Within rVV10, Ni$_3$GeTe$_2$ (space group P6$_3$/mmc, hexagonal) is found to have a bulk modulus of 56 GPa.

Within PET-OMat-S (machine-learned potential), MnFe$_2$B (space group I-4, tetragonal) is found to have a bulk modulus of 175 GPa.

Within GGA-PBEsol, YSc$_3$Si$_6$Ge$_6$ (space group Cm, monoclinic) is found to have a bulk modulus of 93 GPa.

In$_2$AlAs$_2$Sb (space group I-4m2, tetragonal) was studied in GGA-PBEsol, where its bulk modulus equals 55 GPa.